First-principles data

formula & symmetry & system & theory & total magnetic moment per cell [Bohr magnetons] & largest atomic spin magnetic moment [Bohr magnetons] \\
\hline
Na$_{2}$IrF$_{6}$ & P$\bar{3}$1m, no. 162 & neutral iridium self-interstitial, 27-atom cell & TM & 0.001 & 0.000 \\